DFT results

Ag2CdO4 in I4_1/amd was studied in r2SCAN, where its ab-plane effective electron mass equals 1.0 m_e and its me* along c equals 5.8 m_e.
CaZr2Pt2 in I4/mmm was studied in r2SCAN, where its position of the reflectivity dip equals 620 nm and its R at the reflectance dip equals 39 %.
Mg5TiRh6 in Cmmm was studied in r2SCAN, where its ρλ product along the least favorable axis equals 11.8 ×10⁻¹⁶ Ω m².
TlPbYCl6 in P-31c was studied in r2SCAN+rVV10, where its m*_DOS (electrons) equals 1.8 m_e, its effective conduction band density of states (300 K) equals 6.2e+19 cm⁻³, its energy difference between the first and second conduction bands equals 0.00 eV, its mh equals 1.3 m_e, its hole DOS mass mdh equals 1.3 m_e and its effective density of states for holes at T = 300 K equals 3.9e+19 cm⁻³.
Within r2SCAN, SrNiCuGa in R3m is found to have a C11 of 158 GPa, a C12 of 62.4 GPa, a C13 of 21.1 GPa, a C33 of 104 GPa, a C44 of 13.5 GPa and a C14 of 0.3 GPa.
Within r2SCAN, Pd2Cu5Au in I4/mmm is found to have a plasma energy of 6.61 eV, a Fermi velocity vF (rms) of 8.80 ×10⁵ m/s, a ρλ of 10.3 ×10⁻¹⁶ Ω m², an ωp,min of 6.38 eV, an ωp,max of 7.05 eV and an electrical resistivity times electron mean free path (ρ·λ) for transport along the best axis of 9.27 ×10⁻¹⁶ Ω m².
Within r2SCAN, Ba2CuIO6 in I4/mmm is found to have a magnitude of e²qQ/h at the Cu site of 7.48 MHz, a highest-frequency Cu NQR line of 3.74 MHz, an EFG Vzz (I) of 1.14 ×10²¹ V/m², an EFG asymmetry parameter η at the I site of 0.00, a magnitude of e²qQ/h at the I site of 18.9 MHz and a highest-frequency I NQR line of 5.67 MHz.
Within r2SCAN+U, Ba3NiSb2O9 in P63mc is found to have a magnitude of ms(Ni) with SOC of 1.68 Bohr magnetons.
Within r2SCAN+rVV10, Cs2PtCl4F2 in I4/mmm is found to have a me* of 0.89 m_e.
Within r2SCAN+rVV10, C15H19CuN3O2 in P-1 is found to have an average Bader volume per N atom of 11.0 Å³, an average Bader volume per H atom of 6.5 Å³, an average Bader volume per Cu atom of 11.0 Å³, an average Bader volume per C atom of 9.3 Å³ and an average Bader volume per O atom of 14.5 Å³.
Within r2SCAN, Li5Au5Ge2 in R-3m is found to have an Im ε_inter at ħω = 0.5 eV of 25, an Im ε_inter at ħω = 0.75 eV of 32, an Im ε_inter at ħω = 1 eV of 36, an Im ε_inter at ħω = 1.25 eV of 31, an Im ε_inter at ħω = 1.5 eV of 28 and an Im ε_inter at ħω = 2 eV of 16.
MgRhCu2 in F-43m was studied in r2SCAN, where its plasma energy equals 5.28 eV, its Fermi velocity vF (rms) equals 7.80 ×10⁵ m/s and its ρλ equals 14.0 ×10⁻¹⁶ Ω m².